Simulation summary

According to r²SCAN ΔSCF on r²SCAN+rVV10 geometries, a C atom (bonded to 2 H and 2 C; one of 3 alike) of intact adsorbed Y(EtCp)3 on (101)-oriented α-cristobalite SiO<sub>2</sub> with a single-silanol surface concentration of 4.9 × 10¹⁴ cm⁻² (coverage = 0.61/nm2) (remark: not checked against measurements) has a core-level C 1s binding-energy shift (relative to C bonded to 2 H and 2 C in gaseous Y(EtCp)3) of -0.46 eV, an initial-state part of the C 1s shift (relative to C bonded to 2 H and 2 C in gaseous Y(EtCp)3) of 0.05 eV and a final-state (screening) part of the C 1s shift (relative to C bonded to 2 H and 2 C in gaseous Y(EtCp)3) of -0.51 eV.